DFT (PBEsol) gives a (100) film of V3Mo (about 9 Å thick ({100} on the underlying cubic axes)) a calculated energy band gap of 0.00 eV. PET-OMAD-S (machine-learned potential) predicts that cubic V3SbRh12 (Im-3m, #229) has a formation energy of -0.37 eV/atom. PBEsol+U gives the (11-20) surface of RbMgCrF6 (P312) (10.5 Å film) a calculated energy band gap of 2.69 eV. SG4 predicts that a neutral In-on-Au antisite (8-fold site) in Ca3Au4Zn2In2 (P-3m1) (33-atom cell, from the pure elements) (remark: doubtful: it includes the strain energy of another functional's geometry) has an E_form of 0.81 eV.